Simulation summary

We ran rev-vdW-DF2 on the (100) surface of Pd2SeS3 [P21] (17.3 Å film) and found that its electron affinity is 4.75 eV.